Simulation summary

With GGA-PBEsol, we obtain for ScLiK2Cl6 in I4/m (remark: without LO-TO splitting) a highest zone-center phonon frequency of 309 cm-1. Calculations on Ni3PdB2(110) surface in Fmm2 (3.7 Å thick film) with vdW-DF yield a theoretical band gap of 0.00 eV. With GGA-PBEsol, we obtain for ZnTaTiC in R3m a bulk modulus of 160 GPa. With MACE-MPA-0 (machine-learned potential), we obtain for NiCo2Ru3(11-20) surface in P3m1 (7.9 Å thick film) a surface energy of 2.58 J/m2. Calculations on Sc substituting for V in tetragonal LaVO4 in I41/amd (1 in 6) with GGA-PBEsol yield a lattice constant a of 7.435 Å, a lattice constant c of 6.601 Å, a mean distance from the doped site to its 4 nearest neighbours of 1.944 Å and a change in volume per atom of 1.837 %. Calculations on Zr2N(10-10) surface in P-3m1 (5.6 Å thick film) with r²SCAN yield a density of states within about 0.2 eV of the Fermi level of 1.188 states/eV per atom. With r2SCAN+rVV10, we obtain for AuPt2Fe(11-20) surface in R-3m (4.1 Å thick film) a density of states within about 0.2 eV of the Fermi level of 0.642 states/eV per atom, a spin polarisation near the Fermi level of -36.74 % and a largest spin moment on one atom of 3.344 μB. With r²SCAN, we obtain for the (010) surface of Ni3Si4 in C2/m (9.0 Å film) a density of states within about 0.2 eV of the Fermi level of 0.409 states/eV per atom. Calculations on Hf2S(11-20) surface in P63/mmc (6.7 Å thick film) with BEEF-vdW (remark: doubtful: it includes the strain energy of another functional's geometry) yield a surface energy of 1.91 J/m2. Calculations on the Ag(Ir) defect (site 1 of 3) in Ir5Ta3 in Cmmm (1 of 20 replaced) with r²SCAN yield a density of states within about 0.4 eV of the Fermi level of 0.643 states/eV per atom. Calculations on Co2Ti in Pnma with GGA-PBEsol yield a density of states within about 0.4 eV of the Fermi level of 0.991 states/eV per atom, a spin polarisation near the Fermi level of -17.80 % and a largest spin moment on one atom of 0.503 μB. With HSE12s, we obtain for a thin (110)-oriented layer of IrTiO4 (thickness ≈ 9 Å, indexed as {100} in the underlying tetragonal cell) an ionization energy of 7.59 eV. Calculations on a neutral Ag-on-Pd antisite (next to 6 Ag, 4 Pd and 2 Sn) in Pd6Ag5Sn in P2/m (24-atom cell) with r²SCAN yield a mean outward shift of the defect site's first shell of neighbours of 0.016 Å and a largest shift of a host atom of 0.085 Å. Calculations on the Al(As)⁰ defect in AlIn3AsSb3 in C2 (48-atom cell, μi = μi(pure element)) with r²SCAN (remark: doubtful) yield a formation energy of 2.22 eV. With r2SCAN+SOC, we obtain for HgIn9Ti4 in Pm (near pair) (remark: doubtful: it includes the strain energy of another functional's geometry) an interaction energy of the pair (negative for attraction) of 0.049 eV. Calculations on ZnInSn in F-43m with SCAN+rVV10 yield a theoretical band gap of 0.00 eV. With GGA-PBEsol, we obtain for P substituting for Se in MnFe3Se4 in P-42m (1 in 16) a substitution energy of 0.20 eV. Calculations on the Pt(Li) defect in ZrBa2Li2S5 in C2/m (1 of 6 replaced) with SevenNet-l3i5 (machine-learned potential) yield a substitution energy of 1.91 eV. With DFT-LDA, we obtain for the C(O) defect in Ni2SiO4 in Fd-3m (doped with 12.5% carbon) (remark: doubtful: the moment doesn't fit the electron count, so bands are partly filled on this k-mesh) a net spin moment of the cell of 4.995 μB and a largest spin moment on one atom of 1.534 μB. Calculations on RuRb2Cl5Br(100) surface in I4mm (10.6 Å thick film) with SevenNet-0 (machine-learned potential) yield a surface energy of 0.07 J/m2. Calculations on the I(Se) defect (next to 2 Mg) in MgCa2BaSe4 in Cmcm (doped with 12.5% iodine) with r2SCAN+rVV10 (remark: doubtful: the moment doesn't fit the electron count, so bands are partly filled on this k-mesh) yield a net spin moment of the cell of 0.878 μB and a largest spin moment on one atom of 0.176 μB. With r²SCAN, we obtain for NiRhCaSi2(100) surface in I-4m2 (4.0 Å thick film) a surface energy of 1.56 J/m2. Calculations on a sheet of Ag2BrI in P63mc (1 layer) with r2SCAN+D3(BJ) (remark: doubtful) yield an ionization energy of 6.30 eV. With GGA-PBEsol, we obtain for InGaAl4Sb2As4 in Cm a mean electron effective mass of 0.05 m_e. Calculations on Sn2AuPdLa(010) surface in P21/m (9.2 Å thick film) with HSE yield a work function of 4.16 eV. Calculations on the v(As)⁰ defect (site 2 of 4) in AlGa2As3 in R3 (supercell size: 48 atoms) with r²SCAN yield a mean outward shift of the defect site's first shell of neighbours of -0.236 Å and a largest shift of a host atom of 0.528 Å. Calculations on the Sn(Ge)⁰ defect (site 2 of 3) in SnGe3S2Se2 in R3m (supercell size: 32 atoms) with HISS yield a theoretical gap between filled and empty levels of 0.110 eV. With r²SCAN, we obtain for the P(Se) defect (site 3 of 3) in a sheet of Pt3TeS2Se3 (1 of 9 replaced) a theoretical widest gap near the Fermi level of 0.881 eV and a theoretical gap between filled and empty levels of 0.000 eV. With PBEsol+DMFT, we obtain for WRh3 in P63/mmc a largest lasting moment of a d shell in the paramagnet of 0.077 μB and a largest instantaneous moment of a d shell of 1.278 μB. Calculations on In2Au4Sb(0001) surface in R-3m (13.2 Å thick film) with HSE (remark: doubtful: it includes the strain energy of another functional's geometry) yield a surface energy of 0.79 J/m2. With GGA-PBEsol, we obtain for the Fe(Co)⁰ defect (site 2 of 3) in Ni12Co5Fe in Cmmm (supercell size: 36 atoms) a mean outward shift of the defect site's first shell of neighbours of 0.008 Å and a largest shift of a host atom of 0.018 Å. Calculations on the Si(In) defect (site 2 of 2) in Al2In3As5 in I-4m2 (1 of 9 replaced) with PBEsol+D3 (remark: doubtful: it includes the strain energy of another functional's geometry) yield a substitution energy of 1.13 eV.